Computed values

BaAg<sub>2</sub>O<sub>2</sub> (barium silver oxide) [P-3m1] / DFT-PBE / lowest optical phonon at the zone centre (negative if imaginary): 51.74 cm⁻¹